reaction of Si(SiH3)(OH)2-SiH3 (a silicon cluster model) with H3O⁺ in water that hydrolyzes the Si–Si bond, with 3 extra water molecules treated explicitly, 1 mol L⁻¹ etchant, direct pathway involving no adduct / ωB97M-V/C-PCM//B3LYP-D4 (remark: this method missed its lab check; probably too high, as the hydronium must stay beside the bond) / Gibbs energy barrier at 25 °C (largest rise from the reactants or any minimum reached first) 155.9 kJ/mol / log10 of the Eyring rate per bond in s⁻¹ (25 °C, 1 mol/L of etchant) -14.5
the aqueous cleavage of the Si-N bond of Si(NHSiH3)3-NH2 (a cluster model of silicon nitride) by H2O2 (keeping its O-O bond), 3 further explicit waters, etchant at 1 mol/L, associative path / LC-ωPBE-D3(BJ)/SMD//B3LYP-D4 (remark: this method missed its lab check; ωB97M-V's Si-N barriers are far below those from measured etch rates) / Gibbs energy barrier at 25 °C (largest rise from the reactants or any minimum reached first) 55.4 kJ/mol / log10 of the Eyring rate per bond in s⁻¹ (25 °C, 1 mol/L of etchant) 3.1
aqueous-phase H2O2 oxidation of the Ge-H bond in the Ge(GeH3)F2-H cluster model of Ge, alternative to the lowest reaction path found, via single-step oxidation, 3 extra explicit waters, c(etchant) = 1 mol/L / r²SCAN-D4/SMD//B3LYP-D4 (remark: this method missed its lab check; a closed shell was kept, though an open one is lower; ωB97M-V's barriers for Ge and SiGe are far above those from measured etch rates) / Gibbs energy barrier at 25 °C (largest rise from the reactants or any minimum reached first) 89.2 kJ/mol
aqueous-phase reaction of HF plus H3O⁺ with the aluminum silicate model cluster Al(OH)2(H2O)–OSi(OH)3 that breaks the Al–O bond, 1 M pre-complexed etchant, +3 explicit H2O, new metal-ligand bond forms first / LC-ωPBE-D3(BJ)/SMD//B3LYP-D4 (remark: this method missed its lab check; the metal has fewer neighbors than in many solids, so may react far more easily than its film; the metal may hold too few waters; ωB97M-V's barriers on metals are below measured ones; forms with a further bridge, which can be much lower, were left out) / Gibbs energy barrier at 25 °C (largest rise from the reactants or any minimum reached first) 76.0 kJ/mol / log10 of the Eyring rate per bond in s⁻¹ (25 °C, 1 mol/L of preassociated etchant) -0.5
OH⁻ attack on a Si(NH2)3-NHSi(CH3)3 cluster representing SiCN with Si–N bond rupture in aqueous medium, 1 M etchant, 3 more waters treated explicitly, associative channel / LC-ωPBE-D3(BJ)/SMD//B3LYP-D4 (remark: this method missed its lab check; ωB97M-V's Si-N barriers are far below those from measured etch rates) / Gibbs energy barrier at 25 °C (largest rise from the reactants or any minimum reached first) 77.8 kJ/mol / log10 of the Eyring rate per bond in s⁻¹ (25 °C, 1 mol/L of etchant) -0.8
the aqueous cleavage of the Si-N bond of Si(NH2)3-NHSi(NH2)3 (a cluster model of silicon nitride) by F⁻, 3 further explicit waters, etchant at 1 mol/L, associative path / r²SCAN-D4/SMD//B3LYP-D4 (remark: this method missed its lab check; ωB97M-V's Si-N barriers are far below those from measured etch rates) / Gibbs energy barrier at 25 °C (largest rise from the reactants or any minimum reached first) 62.5 kJ/mol / log10 of the Eyring rate per bond in s⁻¹ (25 °C, 1 mol/L of etchant) 1.8
aqueous cleavage of the Si-O bond of Si(OH)-O at a corner of the prism Si6O9, on the edge between its two triangles, whose other corners bear H (a cluster model of SiO2) by HF2⁻, 3 added explicit waters, c(etchant) = 1 mol/L, associative path instead of the lowest path located / ωB97M-V/SMD//B3LYP-D4 (remark: this method missed its lab check) / Gibbs energy barrier at 25 °C (largest rise from the reactants or any minimum reached first) 53.0 kJ/mol
cleavage of the Zr–O bond by the oxygen atom of NH2OH in a Zr(OH)3-OZr(OH)3 cluster representing ZrO2 in water, with 3 extra water molecules treated explicitly, 1 mol L⁻¹ etchant, direct pathway involving no adduct / ωB97M-V/SMD//B3LYP-D4 (remark: this method missed its lab check; the metal has fewer neighbors than in many solids, so may react far more easily than its film; the metal may hold too few waters; ωB97M-V's barriers on metals are below measured ones; forms with a further bridge, which can be much lower, were left out) / Gibbs energy barrier at 25 °C (largest rise from the reactants or any minimum reached first) 51.0 kJ/mol / log10 of the Eyring rate per bond in s⁻¹ (25 °C, 1 mol/L of etchant) 3.9
wet-etch step in which aqueous F⁻ breaks the Si-O bond of the SiO2 cluster model Si(OH)F2-OSiH3, 1 M etchant, 6 more waters treated explicitly, associative channel / LC-ωPBE-D3(BJ)/SMD//B3LYP-D4 (remark: this method missed its lab check) / Gibbs energy barrier at 25 °C (largest rise from the reactants or any minimum reached first) 45.5 kJ/mol / log10 of the Eyring rate per bond in s⁻¹ (25 °C, 1 mol/L of etchant) 4.8
SiHF-Si bond cleavage on model Si(100) (edge of a Si10 cage, H caps, etchant: OH⁻, solvent: water), 1 M etchant, 3 more waters treated explicitly, associative channel / ωB97M-V/C-PCM//B3LYP-D4 (remark: this method missed its lab check; rough, as its top isn't a saddle) / Gibbs energy barrier at 25 °C (largest rise from the reactants or any minimum reached first) 38.6 kJ/mol / log10 of the Eyring rate per bond in s⁻¹ (25 °C, 1 mol/L of etchant) 6.0
aqueous cleavage of the Ge-Ge bond of GeH3-GeH3 (a cluster model of germanium) by HF, with 3 extra water molecules treated explicitly, 1 mol L⁻¹ etchant, direct pathway involving no adduct / PBE0-D3(BJ)/SMD//B3LYP-D4 (remark: this method missed its lab check; ωB97M-V's barriers for Ge and SiGe are far above those from measured etch rates) / Gibbs energy barrier at 25 °C (largest rise from the reactants or any minimum reached first) 158.0 kJ/mol / log10 of the Eyring rate per bond in s⁻¹ (25 °C, 1 mol/L of etchant) -14.9
the aqueous cleavage of the Si-O bond of Si(CH3)3-OSi(OH)3 (a cluster model of a silylated oxide or low-k film) by H2SO4, 3 further explicit waters, etchant at 1 mol/L, its parts already together, direct path with no adduct / PBE0-D3(BJ)/SMD//B3LYP-D4 (remark: this method missed its lab check) / Gibbs energy barrier at 25 °C (largest rise from the reactants or any minimum reached first) 105.6 kJ/mol / log10 of the Eyring rate per bond in s⁻¹ (25 °C, 1 mol/L of preassociated etchant) -5.7
oxidation of GeF3–SnH3 (GeSn model cluster) at the Ge–Sn bond by CH3COOOH(aq), reactants plus 3 explicit H2O, etchant conc. 1 M, multistep oxidative route / r²SCAN-D4/SMD//B3LYP-D4 (remark: this method missed its lab check) / Gibbs energy barrier at 25 °C (largest rise from the reactants or any minimum reached first, even off the path) 68.1 kJ/mol / log10 of the Eyring rate per bond in s⁻¹ (25 °C, 1 mol/L of etchant) 0.9
aqueous cleavage of the Ge-N bond of Ge(OH)3-NHGeH3 (a cluster model of germanium oxynitride) by HF with H3O⁺, 3 extra explicit H2O, [preassociated etchant] = 1 M, associative mechanism / ωB97M-V/C-PCM//B3LYP-D4 (remark: this method missed its lab check) / Gibbs energy barrier at 25 °C (largest rise from the reactants or any minimum reached first) 61.7 kJ/mol / log10 of the Eyring rate per bond in s⁻¹ (25 °C, 1 mol/L of preassociated etchant) 2.0
HF-induced Ge–H bond breaking in the SiGe model cluster GeH(SiH3)(OH)–H in water, 3 added explicit waters, c(etchant) = 1 mol/L, direct no-adduct path instead of the lowest path located / PBE0-D3(BJ)/SMD//B3LYP-D4 (remark: this method missed its lab check; ωB97M-V's barriers for Ge and SiGe are far above those from measured etch rates) / Gibbs energy barrier at 25 °C (largest rise from the reactants or any minimum reached first) 120.1 kJ/mol
splitting of the silicon–bromine bond of SiH2(SiH3)–Br (a cluster mimicking silicon etched with a halogen) by OH⁻ in water, with 3 extra water molecules treated explicitly, 1 mol L⁻¹ etchant, direct pathway involving no adduct / LC-ωPBE-D3(BJ)/SMD//B3LYP-D4 (remark: this method missed its lab check; rough, as its top isn't a saddle) / Gibbs energy barrier at 25 °C (largest rise from the reactants or any minimum reached first) 32.5 kJ/mol / log10 of the Eyring rate per bond in s⁻¹ (25 °C, 1 mol/L of etchant) 7.1
the aqueous cleavage of the Si-O bond of Si(OSiH3)2(CH3)-OSiH3 (a cluster model of a low-k organosilicate) by water, 3 further explicit waters, in pure water, associative path / PBE0-D3(BJ)/SMD//B3LYP-D4 (remark: this method missed its lab check) / Gibbs energy barrier at 25 °C (largest rise from the reactants or any minimum reached first) 110.1 kJ/mol / log10 of the Eyring rate per bond in s⁻¹ (25 °C, in pure water) -6.5
H3O⁺-assisted cleavage of the Sn–O bond by HF in water for the Sn(OH)2F-OSn(OH)3 cluster model of SnO2, +3 explicit H2O, 1 M etchant in already associated form, alternative to the lowest route found, entering ligand binds the metal first / ωB97M-V/SMD//B3LYP-D4 (remark: this method missed its lab check; the vibrations don't confirm a saddle; the metal has fewer neighbors than in many solids, so may react far more easily than its film; the metal may hold too few waters; ωB97M-V's barriers on metals are below measured ones; forms with a further bridge, which can be much lower, were left out) / Gibbs energy barrier at 25 °C (largest rise from the reactants or any minimum reached first) 68.0 kJ/mol
Si(OH)2O(SiH2O)2 ring + OH⁻ reaction (aqueous, Si-O cleavage at Si(OH)2-O, strained SiO2 cluster model), 3 added explicit waters, c(etchant) = 1 mol/L, associative path instead of the lowest path located / ωB97M-V/SMD//B3LYP-D4 (remark: this method missed its lab check) / Gibbs energy barrier at 25 °C (largest rise from the reactants or any minimum reached first) 66.6 kJ/mol
aqueous cleavage of the Ge-O bond of GeH(GeH3)2-OH (a cluster model of germanium) by F⁻, 1 M etchant, 3 more waters treated explicitly, associative channel / PBE0-D3(BJ)/SMD//B3LYP-D4 (remark: this method missed its lab check; rough, as its top isn't a saddle) / Gibbs energy barrier at 25 °C (largest rise from the reactants or any minimum reached first) 85.8 kJ/mol / log10 of the Eyring rate per bond in s⁻¹ (25 °C, 1 mol/L of etchant) -2.2
H3PO4-assisted hydrolysis of the Si–N bond in the silicon oxynitride cluster model Si(OSiH3)(NH2)2-NHSiH3 in aqueous solution, 1 M etchant, 3 more waters treated explicitly, associative channel / LC-ωPBE-D3(BJ)/SMD//B3LYP-D4 (remark: this method missed its lab check; probably overstates the barrier, as another protonated group would leave first; ωB97M-V's Si-N barriers are far below those from measured etch rates) / Gibbs energy barrier at 25 °C (largest rise from the reactants or any minimum reached first, even off the path) 100.1 kJ/mol / log10 of the Eyring rate per bond in s⁻¹ (25 °C, 1 mol/L of etchant) -4.8
aqueous cleavage of the Si-Si bond of SiH2(OH)-SiH2PH2 (a cluster model of phosphorus-doped silicon) by OH⁻, 1 M etchant, 3 more waters treated explicitly, associative channel / LC-ωPBE-D3(BJ)/SMD//B3LYP-D4 (remark: this method missed its lab check) / Gibbs energy barrier at 25 °C (largest rise from the reactants or any minimum reached first) 55.7 kJ/mol / log10 of the Eyring rate per bond in s⁻¹ (25 °C, 1 mol/L of etchant) 3.0
Ga–P oxidation by H2O2(aq) in GaP modeled as the Ga(OH)2(H2O)-PH2 cluster, reactants plus 3 explicit H2O, etchant conc. 1 M, multistep oxidative route / ωB97M-V/SMD//B3LYP-D4 (remark: this method missed its lab check; probably too high, as this functional overestimates saddles with a long O-O bond; the metal has fewer neighbors than in many solids, so may react far more easily than its film; the metal may hold too few waters; ωB97M-V's barriers on metals are below measured ones) / Gibbs energy barrier at 25 °C (largest rise from the reactants or any minimum reached first) 119.8 kJ/mol / log10 of the Eyring rate per bond in s⁻¹ (25 °C, 1 mol/L of etchant) -8.2
aqueous oxidation of the Si-Si bond of SiH2-SiH2 in the ring SiH2(SiH2)3 (a cluster model of amorphous silicon) by H2O2, +3 explicit H₂O, c(etchant) = 1 mol/L, stepwise oxidation, alternative to the most favorable path found / ωB97M-V/C-PCM//B3LYP-D4 (remark: this method missed its lab check) / Gibbs energy barrier at 25 °C (largest rise from the reactants or any minimum reached first) 124.3 kJ/mol
aqueous cleavage of the Sb-O bond of Sb(OH)2-OSb(OH)2 (a cluster model of the native oxide of a III-V compound of Sb) by acid hydrolysis with H3O⁺, 1 M etchant, 3 more waters treated explicitly, associative channel / PBE0-D3(BJ)/SMD//B3LYP-D4 (remark: this method missed its lab check; probably too high, as the hydronium must stay beside the bond) / Gibbs energy barrier at 25 °C (largest rise from the reactants or any minimum reached first) 18.2 kJ/mol / log10 of the Eyring rate per bond in s⁻¹ (25 °C, 1 mol/L of etchant) 9.6
aqueous cleavage of the Ge-Ge bond of GeH2(GeH3)-GeH3 (a cluster model of germanium) by F⁻ with NH4⁺, with 3 additional explicit waters, etchant as a preformed complex at 1 M, direct adduct-free alternative to the lowest pathway located / ωB97M-V/SMD//B3LYP-D4 (remark: this method missed its lab check; rough, as a constrained structure stands in for a saddle; ωB97M-V's barriers for Ge and SiGe are far above those from measured etch rates) / Gibbs energy barrier at 25 °C (largest rise from the reactants or any minimum reached first) 169.6 kJ/mol
aqueous cleavage of the Si-O bond of Si(OH)3-OH by HF with HCl, extra explicit H2O: 3, etchant: 1 mol/L, preassociated, mechanism: associative, path: alternative to lowest found / ωB97M-V/SMD//B3LYP-D4 (remark: this method missed its lab check) / Gibbs energy barrier at 25 °C (largest rise from the reactants or any minimum reached first) 61.3 kJ/mol
aqueous cleavage of the Si-C bond of Si(OH)3-CH=CH2 (a cluster model of a low-k film, as made or after a plasma) by water, 3 additional explicit water molecules, pure water, direct pathway without an adduct, not the lowest path found / ωB97M-V/SMD//B3LYP-D4 (remark: this method missed its lab check) / Gibbs energy barrier at 25 °C (largest rise from the reactants or any minimum reached first) 173.4 kJ/mol
H3PO4-assisted hydrolysis of the Si–O bond in the silicon oxynitride cluster model Si(OSiH3)2(NH2)-OSiH3 in aqueous solution, 1 M etchant, 3 more waters treated explicitly, associative channel / ωB97M-V/C-PCM//B3LYP-D4 (remark: this method missed its lab check) / Gibbs energy barrier at 25 °C (largest rise from the reactants or any minimum reached first) 39.5 kJ/mol / log10 of the Eyring rate per bond in s⁻¹ (25 °C, 1 mol/L of etchant) 5.9
aqueous-phase reaction of OH⁻/N(CH3)4⁺ with the low-k OSG model cluster Si(OSiH3)3–CH3 that breaks the Si–C bond, 3 extra explicit H2O, [preassociated etchant] = 1 M, associative mechanism / ωB97M-V/C-PCM//B3LYP-D4 (remark: this method missed its lab check) / Gibbs energy barrier at 25 °C (largest rise from the reactants or any minimum reached first) 117.8 kJ/mol / log10 of the Eyring rate per bond in s⁻¹ (25 °C, 1 mol/L of preassociated etchant) -7.8
breaking of the silicon–silicon bond in SiH3-SiH3 (a molecular model of silicon) by the H2F3⁻ ion in water, 1 M etchant, 3 more waters treated explicitly, associative channel / PBE0-D3(BJ)/SMD//B3LYP-D4 (remark: this method missed its lab check) / Gibbs energy barrier at 25 °C (largest rise from the reactants or any minimum reached first) 95.9 kJ/mol / log10 of the Eyring rate per bond in s⁻¹ (25 °C, 1 mol/L of etchant) -4.0
Ge–H cleavage of GeH(GeH3)2-H by OH⁻ (germanium cluster model, aqueous), with 4 extra water molecules treated explicitly, 1 mol L⁻¹ etchant, direct pathway involving no adduct / ωB97M-V/SMD//B3LYP-D4 (remark: this method missed its lab check; ωB97M-V's barriers for Ge and SiGe are far above those from measured etch rates) / Gibbs energy barrier at 25 °C (largest rise from the reactants or any minimum reached first) 119.5 kJ/mol / log10 of the Eyring rate per bond in s⁻¹ (25 °C, 1 mol/L of etchant) -8.1 / log10 of the second-order Eyring rate constant per bond in L mol⁻¹ s⁻¹ (25 °C, dilute limit) -8.1